lutetium nickel borocarbide [I4/mmm], biaxially strained by +1% in the (110) plane, cell otherwise fixed by PET-OMat-S (machine-learned potential) => energy relative to the unstrained cell 2.894 meV/atom, mean in-plane stress, positive in tension 4.324 GPa